Computed values

- niobium trialuminide (NbAl3) (I4/mmm, No. 139), He interstitial migration, highest saddle point along the three-dimensional migration path, He adjacent to 1 Nb and 2 Al: r2SCAN (remark: rough, from a coarse k-mesh) relaxation volume 11.2 Å³
- zincblende gallium phosphide (F-43m, No. 216), Hg at the Ga position (HgGa), most stable geometry for each charge state: HSE06 (remark: not checked against measurements) Ω_rel for q = -1 with E_F at the valence-band maximum 8.2 Å³, relaxation volume for q = -1, E_F at the CBM 11.4 Å³, strain derivative of the defect formation energy, dE_f/dε, for biaxial tension in the (001) plane, q = -1, E_F at the VBM -51 meV/%, ∂E_form/∂ε for [110] uniaxial loading with free lateral relaxation, tensile strain positive, charge -1, Fermi energy at the VBM -25 meV/%
- ordered Hf0.5Zr0.5O2 (Pc, No. 7), C–Y defect pair (CO–YZr), ordered alloy, lowest-energy configuration for each charge state: r2SCAN (remark: not checked against measurements) Ω_rel for q = +2 with E_F at the valence-band maximum 12.2 Å³, relaxation volume for q = +2, E_F at the CBM 16.3 Å³
- wurtzite gallium nitride, B–Sc defect pair (BGa–ScGa), most stable geometry for each charge state: DD-r²SCAN (remark: not checked against measurements) Ω_rel for q = +1 with E_F at the valence-band maximum -0.2 Å³, relaxation volume for q = +1, E_F at the CBM 5.8 Å³, strain derivative of the defect formation energy, dE_f/dε, for biaxial tension in the (001) plane, q = +1, E_F at the VBM -83 meV/%, rate of change of the formation energy with uniaxial-stress tensile strain along [100], q = +1, Fermi energy at the valence band edge, lowest value over orientations -66 meV/%, maximum strain derivative of the defect formation energy over orientations, uniaxial tension along [100], charge state +1, Fermi level at the VBM 48 meV/%